InAlF6 (C2/m, monoclinic)
functional: r2SCAN+rVV10
hydrostatic bulk modulus: 39.9 GPa

PbLu2S4 (Pnma, orthorhombic)
functional: DFT-r2SCAN
bulk modulus B: 65 GPa